Calculated properties

Task: estimate the r²SCAN+rVV10 result for the etch step *Zn + *SH + HF(g) + H2O(g) → *Zn-F + H2O(g) + H2S(g) (HF turning SH into H2S, with H2O as the proton's relay) on zinc-blende ZnS(110), with one H2S for each top Zn, a third of them split into SH and H (1.22 nm² cell) (remark: the reference surface relaxed to a lower form).
Answer: lower bound on the transition state's imaginary frequency 80 cm-1

Q: What does HSE06 ΔSCF on r²SCAN+rVV10 geometries give for an N atom (bonded to 2 H and N, and to Zr of the surface) of intact adsorbed N2H4 on hydroxylated monoclinic ZrO<sub>2</sub>(-111) surface (4.5 bridging OH/nm²) (adsorbed at an areal density of 0.75/nm²) (remark: not checked against measurements)?
A: The core-level N 1s binding-energy shift (relative to N bonded to 2 H and N in gaseous N2H4) is -0.43 eV.